## monoclinic CuInSeS (Cc)
r2SCAN+D3(BJ) results
alloy formation enthalpy from the I-42d parent compounds CuInSe2 and CuInS2: 1.636 meV per atom